Simulation summary

compound, space group, method, average DOS within approximately ±0.2 eV of the Fermi level [states/eV per atom], average vF [10⁵ m/s], spin polarization around the Fermi energy [%], maximum local spin moment [Bohr magnetons]
LiNi3, Pmm2, WC, 1.148, 2.012, -60.55, 0.474